DFT results

Within DFT (r2SCAN), Fe2As2SbP [C2/m] is found to have a mixing enthalpy with respect to P2/m FeAsP and P2/m FeAsSb of -14.89 meV per atom.